[r2SCAN] H-terminated Si0.5Ge0.5(100)-(2×1), one H per dimer atom, with Cl replacing H at 3.3 nm⁻², recoil ejection of SiCl from the surface, kick along the outward normal to the group SiCl as a whole, which has 2 Si-Si and 1 Si-Ge bonds to the surface and whose Si lies 2.00 Å below the highest atom, 1.22 nm² cell at 0 K (remark: not checked against measurements): frozen-atom removal energy (to take neutral SiCl far away with every atom frozen) = 6.26 eV
[r2SCAN+rVV10 on r2SCAN geometries] Si(111), with one H on each top Si atom, then modified (added H: 1.7 per nm²), recoil ejection of H from the surface, kick along the outward normal to the H atom, which has 1 H-Si bond to the surface and is outermost, 1.15 nm² cell at 0 K (remark: the same calculation in r2SCAN missed its lab check on differences between elements' cohesive energies): frozen-atom removal energy (to take neutral H far away with every atom frozen) = 3.46 eV
[r2SCAN] fluorinated m-HfO2(001) with a bridging-F coverage of 7.6 nm⁻², subsequently modified by exchanging O for 2 F at 5.7 nm⁻², recoil ejection of HfF from the surface, kick along the outward normal to the group HfF as a whole, which has 2 Hf-O and 5 Hf-F bonds to the surface and whose Hf lies 1.61 Å below the highest atom, 1.06 nm² cell at 0 K (remark: not checked against measurements): frozen-atom removal energy (to take neutral HfF far away with every atom frozen) = 21.37 eV
[r2SCAN+rVV10 on r2SCAN geometries] pristine Mo(110) after an uptake of 7.2 H atoms nm⁻², recoil ejection of Mo from the surface, kick along the outward normal to the Mo atom, which has 10 Mo-Mo and 2 Mo-H bonds to the surface and lies 1.11 Å below the highest atom, 0.84 nm² cell at 0 K (remark: the same calculation in r2SCAN missed its lab check on differences between elements' cohesive energies): frozen-atom removal energy (to take neutral Mo far away with every atom frozen) = 7.99 eV
[PBEsol on r2SCAN geometries] pristine Cu(111) after an uptake of 1.5 S atoms nm⁻², recoil ejection of S from the surface, kick along the outward normal to the S atom, which has 3 S-Cu bonds to the surface and is outermost, 0.66 nm² cell at 0 K (remark: the same calculation in r2SCAN missed its lab check on differences between elements' cohesive energies): frozen-atom removal energy (to take neutral S far away with every atom frozen) = 4.99 eV